Simulation summary

Ca1 Co2 Ga1 Si1 in I4mm | DFT (r2SCAN) | V/N 15.6 Å³/atom
Au2Bi2O2SSe in P4mm | r²SCAN+D3(BJ) | directionally averaged hole effective mass (harmonic mean) 0.351 m_e
Fe1 Mn1 Ni4 Pt2 in C222 | AM05 (remark: doubtful: it includes the strain energy of another functional's geometry) | mixing enthalpy with respect to I-4m2 FePtNi₂ and I-4m2 MnPtNi₂ -4.245 meV/atom
Al4NAs2Sb in I-4 | hybrid DFT (HSE06) | theoretical bandgap 0.66 eV
Pd1 Sb3 Ta2 in P-4m2 | vdW-DF2 | density of states within about 0.4 eV of the Fermi energy 0.642 states/eV per atom
As3 Cd2 P1 Si2 in C2 | DFT (PBEsol) | directionally averaged hole effective mass (harmonic mean) 0.148 m_e | Hill-averaged shear modulus GH 34.23 GPa | E_Hill 88.44 GPa | polycrystalline Poisson's ratio ν (Hill average) 0.292 | longitudinal wave velocity of the polycrystalline aggregate 4.895 km/s | transverse elastic wave velocity in the polycrystal 2.653 km/s
Be6 Cd1 S7 in R3m | hybrid DFT (HSE06) | enthalpy of formation -1.06 eV atom⁻¹
La3ZrO in Pm-3m | SevenNet-l3i5 (machine-learned potential) | enthalpy of formation -1.00 eV atom⁻¹
Cd2 Mg2 S1 Se3 in P3m1 | PET-OMat-S+D3(BJ) (machine-learned potential) | V/N 26.4 Å³/atom
Gd2Mn2Si5Ge in Amm2 | optB88-vdW+U | magnetic moment per atom 1.41 Bohr magnetons per atom
Al4 La1 Nb2 in I4/mmm | HISS+SOC | theoretical bandgap 0.00 eV
As3 Sn1 in Pmm2 | hybrid DFT (HSE06) | density of states within about 0.4 eV of the Fermi energy 0.315 states/eV per atom
K2TeCl4I2 in I4/mmm, at 4.5 GPa | CAM-B3LYP | theoretical bandgap 4.19 eV
Cd1 Ga1 In1 Se2 Te2 in C2 | r²SCAN+SOC | electron effective mass m* 0.15 m_e
WZ AlAs, -3.6% uniaxial strain along [0001], other dimensions held | SG4 | E_strain 14.10 meV/atom | uniaxial stress (+ tensile, − compressive) -5.542 GPa
Ag1 C2 Sn1 Ti4 in P-6m2 | DFT (r2SCAN) | theoretical bandgap 0.00 eV
Ca1 O6 Sr1 Zr2 in Imm2, on the lattice of SrCaTi2O6 | HSE03+SOC | theoretical bandgap 5.38 eV
Cu3 S4 Sb1 in P-43m | DFT (PBEsol) | polycrystalline Poisson's ratio ν (Hill average) 0.359 | longitudinal wave velocity of the polycrystalline aggregate 4.901 km/s | transverse elastic wave velocity in the polycrystal 2.297 km/s | Debye temperature from elastic constants 288.5 K
Cd4Zn2Se2TeS3 in P1 | PET-MAD-S 1.6 (machine-learned potential) | enthalpy of formation -0.79 eV atom⁻¹
TiMo3Si2C6 in P3m1, +0.75% uniaxial strain along [0001] | HISS+SOC | theoretical bandgap 0.00 eV
Ga2 S1 Se2 in Cm | r²SCAN+D3(BJ) | length of lattice vector a 19.21 Å | b 3.752 Å | length of lattice vector c 6.153 Å | density ρ 4.933 g/cm^3 | mean nearest-neighbour (NN) spacing 2.377 Å | conventional unit cell angle β 90.48 deg
Ba3 S4 Sn1 in Pmm2, at 8 GPa | HSE12s+SOC | theoretical bandgap 1.34 eV
Al1 In1 Ni2 Pd2 Ti2 in P-4m2 | hybrid DFT (HSE06) | density of states within about 0.2 eV of the Fermi energy 0.547 states/eV per atom
Ga1 V1 Zr1 in I4/mmm | PET-OMat-S (machine-learned potential) | Hill-averaged shear modulus GH 50.53 GPa | E_Hill 133.5 GPa | C11 150.3 GPa | C12 130.4 GPa | C13 78.68 GPa | C33 243.6 GPa